First-principles data

formula	space group	theory	largest atomic moment [μB]	magnetisation [T]	lead of parallel spins over the best other order [meV per magnetic atom]
MgVO2	P4/mmm	r2SCAN+U	2.18	0.00	-220.1